1. 2H-MoSe₂: r2SCAN+rVV10 mean on site force constant (Mo) 351 N/m, mean on site force constant (Se) 189 N/m
2. BaAu2GeSe2S2 (C2): r2SCAN+rVV10 mean on site force constant (Ba) 46 N/m, mean on site force constant (Au) 112 N/m, mean on site force constant (Ge) 227 N/m, mean on site force constant (Se) 129 N/m, mean on site force constant (S) 136 N/m
3. Cs1 In1 O7 P2 (P2₁/c, no. 14): DFT (r2SCAN) mean on site force constant (Cs) 40 N/m, mean on site force constant (In) 282 N/m, mean on site force constant (P) 1024 N/m, mean on site force constant (O) 360 N/m
4. green phase BaDy₂CuO₅: DFT (r2SCAN) mean on site force constant (Ba) 96 N/m, mean on site force constant (Dy) 249 N/m, mean on site force constant (Cu) 209 N/m, mean on site force constant (O) 151 N/m
5. alpha-B₂O₃ (P3₁21, no. 152): DFT (r2SCAN) mean on site force constant (B) 652 N/m, mean on site force constant (O) 490 N/m
6. F6 Ga1 Pd1 (P-1, no. 2): DFT (r2SCAN) mean on site force constant (Pd) 473 N/m, mean on site force constant (Ga) 332 N/m, mean on site force constant (F) 140 N/m
7. Cl4 Na2 Pd1 (P4/ncc, no. 130): DFT (r2SCAN) mean on site force constant (Na) 33 N/m, mean on site force constant (Pd) 220 N/m, mean on site force constant (Cl) 80 N/m
8. As2 Hg1 Na4 (R-3m, no. 166): r2SCAN+rVV10 mean on site force constant (Na) 31 N/m, mean on site force constant (Hg) 107 N/m, mean on site force constant (As) 93 N/m
9. Ca1 Mn1 Se2 (R-3m, no. 166): DFT (r2SCAN) mean on site force constant (Ca) 81 N/m, mean on site force constant (Mn) 46 N/m, mean on site force constant (Se) 84 N/m
10. Al1 Cu2 In1 S2 Se2 (C2, no. 5): DFT (r2SCAN) mean on site force constant (Cu) 57 N/m, mean on site force constant (In) 148 N/m, mean on site force constant (Al) 177 N/m, mean on site force constant (Se) 145 N/m, mean on site force constant (S) 150 N/m
11. Cr3 K1 S5 (C2/m, no. 12): DFT (r2SCAN) mean on site force constant (K) 29 N/m, mean on site force constant (Cr) 185 N/m, mean on site force constant (S) 142 N/m
12. BiMn(BO3)2 (P-1): r2SCAN+U mean on site force constant (Bi) 149 N/m, mean on site force constant (Mn) 308 N/m, mean on site force constant (B) 595 N/m, mean on site force constant (O) 306 N/m
13. Cl6 In1 K2 Na1 (P2₁/c, no. 14): r2SCAN+rVV10 mean on site force constant (K) 29 N/m, mean on site force constant (Na) 39 N/m, mean on site force constant (In) 169 N/m, mean on site force constant (Cl) 59 N/m
14. Cr1 O6 Pt1 Sb1 (P4₂nm, no. 102): r2SCAN+U mean on site force constant (Pt) 700 N/m, mean on site force constant (Cr) 362 N/m, mean on site force constant (Sb) 542 N/m, mean on site force constant (O) 277 N/m
15. AgCd2GaS4 (I-42m): DFT (r2SCAN) mean on site force constant (Ag) 42 N/m, mean on site force constant (Cd) 95 N/m, mean on site force constant (Ga) 178 N/m, mean on site force constant (S) 137 N/m
16. Ca2BeSi2O7 (P-421m): DFT (r2SCAN) mean on site force constant (Ca) 126 N/m, mean on site force constant (Be) 242 N/m, mean on site force constant (Si) 765 N/m, mean on site force constant (O) 314 N/m